First-principles data

Ta2SnAs3 (Cm) by r2SCAN+rVV10 -> enthalpy of formation -0.40 eV/atom
YTiO3 (R-3) by r2SCAN+U -> enthalpy of formation -3.49 eV/atom
YHf3N3 (R-3m) by DFT (r2SCAN) -> enthalpy of formation -1.71 eV/atom
TiW2CoB3 (Cmcm) by DFT (r2SCAN) -> enthalpy of formation -0.61 eV/atom
BeAl2VO6 (Pnma) by r2SCAN+U -> enthalpy of formation -3.05 eV/atom
BaYNiO4 (P2_1/c) by r2SCAN+U -> enthalpy of formation -2.54 eV/atom
BiBO3 (R3m) by r2SCAN+rVV10 -> enthalpy of formation -1.99 eV/atom
MgInSi (P-1) by DFT (r2SCAN) -> enthalpy of formation -0.05 eV/atom
Cr2IrSe5 (C2/c) by r2SCAN+rVV10 -> enthalpy of formation -0.52 eV/atom
LiCa2Mn2P3 (P6_3/mmc) by DFT (r2SCAN) -> enthalpy of formation -1.05 eV/atom
SrSb2Te4 (P21/m) by DFT (r2SCAN) -> enthalpy of formation -0.64 eV/atom
CrAl2 (Cmcm) by DFT (r2SCAN) -> enthalpy of formation -0.13 eV/atom